Formula	Functional	Remark	Result
one CH4 molecule on free-standing monolayer h-BN with a six-atom hole (one ring) whose 6 rim atoms each carry one H	r2SCAN+rVV10	r2SCAN+rVV10 missed its lab check on the few such cases measured	energy relative to the free gas (at the transition state for passing through) 1.94 eV; adsorption energy (in its physisorption well on the way out, negative if bound) -0.133 eV; adsorption energy (in its physisorption well on the way in, negative if bound) -0.130 eV; barrier to pass through the sheet from its deepest physisorption well 2.07 eV
single Cl2 molecule on suspended graphene with a one-ring hexavacancy whose 6 edge carbons are substituted by oxygen	HSE06-D3(BJ) on r2SCAN+rVV10 geometries	r2SCAN+rVV10 missed its lab check on the few such cases measured; some fragments have no bond to the sheet; one such state, which may not be the lowest	energy relative to the free gas (dissociated) 0.754 eV
one He atom on free-standing graphene with a single C vacancy	HSE06-D3(BJ) on r2SCAN+rVV10 geometries	r2SCAN+rVV10 missed its lab check on the few such cases measured; partly strain, at r2SCAN+rVV10's lattice constant	energy relative to the free gas (at the transition state for passing through) 3.43 eV